BaMgAsBr (space group P4/nmm, tetragonal), +2% biaxial strain in the (110) plane by LDA (remark: doubtful) => ε<sub>s</sub> 18
CuCd<sub>2</sub>AlS<sub>4</sub> (space group I-4, tetragonal) by PBEsol (remark: doubtful) => ε<sub>s</sub> 10